DFT results

monoclinic Ga₆PAs₅ in #5, (100) face, 17.9 Å slab by r2SCAN meta-GGA -> E_vac − E_CBM 4.0 eV
WMoSSe₃, two-dimensional crystal by HSE06 hybrid DFT (remark: doubtful) -> E_vac − E_CBM 3.8 eV
trigonal BeZn₂SeTe₂ in #156, (112̄0) face, 8.2 Å slab by DFT-LDA -> E_vac − E_CBM 3.8 eV
orthorhombic YTaN₂O in #26, (110) face, 9.0 Å slab by DFT (PBEsol) -> E_vac − E_CBM 2.9 eV
SrZnCl4 in I41/a, (001) surface, 14.3 Å film by DFT (PBEsol) -> E_vac − E_CBM 3.1 eV
monoclinic W₂Mo₃S₅Se₅ in #8, two-dimensional crystal, 1L by r²SCAN+D3(BJ) (remark: doubtful) -> E_vac − E_CBM 4.1 eV
AgGa2AsSe2 in I-4m2, (100) surface, 4.0 Å film by DFT (PBEsol) -> E_vac − E_CBM 4.3 eV
monoclinic KTcO₃ in #11, (001) face, 19.6 Å slab by r2SCAN meta-GGA -> E_vac − E_CBM 2.6 eV
low-temperature orthorhombic sodium cyanide in #59, (001) face, 14.6 Å slab by HSE06 hybrid DFT -> E_vac − E_CBM 2.1 eV
monoclinic La₂YCu₃O₆ in #12, (110) face, 7.2 Å slab by DFT-LDA -> E_vac − E_CBM 2.0 eV
rhombohedral InGa₃N₂As₂ in #160, (112̄0) face, 5.4 Å slab by DFT-LDA -> E_vac − E_CBM 4.7 eV
trigonal LaH₂I in #164, two-dimensional crystal, 1L by MS-PBEl -> E_vac − E_CBM 3.5 eV
Hf₂Zr₃S₇Se₃, two-dimensional crystal by optB86b-vdW -> E_vac − E_CBM 5.3 eV
Rh2O3 in Pbcn, (100) surface, 10.8 Å film by r2SCAN meta-GGA -> E_vac − E_CBM 4.1 eV
rhombohedral lithium antimonate in #167, (112̄0) face, 7.8 Å slab by MGGAC -> E_vac − E_CBM 5.9 eV
monoclinic Sb₆S₃Se₂Te₄ in #8, two-dimensional crystal, 1L by rVV10 (remark: doubtful) -> E_vac − E_CBM 4.7 eV
BaMgS2 in Pnma, (100) surface, 10.7 Å film by r²SCAN+SOC -> E_vac − E_CBM 3.4 eV
KOsF6 in R-3, (11-20) surface, 7.5 Å film by HSE06 hybrid DFT -> E_vac − E_CBM 5.4 eV
rhombohedral ZrSHBr in #160, two-dimensional crystal, 2-layer by HSE06+D3(BJ) (remark: doubtful) -> E_vac − E_CBM 5.9 eV
tetragonal BaLaS₂F in #129, (100) face, 8.3 Å slab by r2SCAN meta-GGA -> E_vac − E_CBM 3.4 eV
monoclinic LaCO in #12, (010) face, 5.9 Å slab by DFT-LDA -> E_vac − E_CBM 1.8 eV
tetragonal Zn₂SnGeAs₄ in #82, (100) face, 11.5 Å slab by r²SCAN+D3(BJ) -> E_vac − E_CBM 4.6 eV
MnBiSe2Br, (001) film, about 13 Å thick by r2SCAN meta-GGA (remark: not the ground state) -> E_vac − E_CBM 3.8 eV
Cd2SnGeAs4 in I-42m, (100) surface, 5.9 Å film by DFT-LDA -> E_vac − E_CBM 4.7 eV
tetragonal SrSiAs₂ in #122, (110) face, 12.6 Å slab by DFT (PBEsol) -> E_vac − E_CBM 3.3 eV
orthorhombic LaCrS₃ in #62, (001) face, 19.4 Å slab by r²SCAN+rVV10 -> E_vac − E_CBM 4.3 eV
orthorhombic Li₉BiSb₂ in #71, (001) face, 6.9 Å slab by WC -> E_vac − E_CBM 3.4 eV
β-rubidium silanide, (110) face, 14.0 Å slab by r2SCAN meta-GGA -> E_vac − E_CBM 1.7 eV
copper indium sulfide, slab cut parallel to the (010) plane, thickness t ≈ 8 Å (ordered-cell indices), O substitution at the outermost S sites by r2SCAN meta-GGA -> E_vac − E_CBM 4.2 eV
Fr2Zn2Te3 in C2/m, (010) surface, 6.7 Å film by r²SCAN+D3(BJ) (remark: doubtful: the cell's symmetry or starting geometry may have kept it from a lower structure) -> E_vac − E_CBM 2.2 eV
orthorhombic ZnGaSnSb₃ in #44, (010) face, 8.9 Å slab by HSE12+SOC (remark: doubtful: this k-mesh is coarse for a metal) -> E_vac − E_CBM 4.3 eV
cubic Cs₂AgRhF₆ in #225, (110) face, 9.3 Å slab by HSE12 -> E_vac − E_CBM 3.3 eV